Calculated properties

When a random distribution of Pt on the Ni sublattice of nickel monosilicide (Pnma, orthorhombic) (6.2 defects per 100 lattice sites, i.e. 12% of the Ni sublattice) is calculated with GGA-PBEsol, the shortest Pt–Pt distance is 2.75 Å, the minimum Pt–Ni nearest-neighbor distance is 2.64 Å, the minimum Pt–Si nearest-neighbor distance is 2.32 Å, the shortest Ni–Ni distance is 2.61 Å, the minimum Ni–Si nearest-neighbor distance is 2.23 Å and the shortest Si–Si distance is 2.54 Å.
When non-crystalline Pt$_{2}$Al$_{3}$ (quenched from the melt) is calculated with GGA-PBEsol (remark: a learned potential made the glass), the shortest Pt–Pt distance is 2.69 Å, the shortest Pt–Al nearest-neighbor distance is 2.36 Å and the shortest Al–Al distance is 2.58 Å.